When the reaction chd* → cyclo[CH2CHCHCHCHCH]* + H* on Ru(0001) precovered with 0.6 cymene per nm² (1.59 nm² cell, chd: 1,3-cyclohexadiene, cymene: p-cymene) is calculated with RPBE//rev-vdW-DF2 (remark: the clean surface's cell may differ in width), the difference in gas-referenced transition-state energy between the covered and clean surfaces (covered − clean) is 0.33 eV.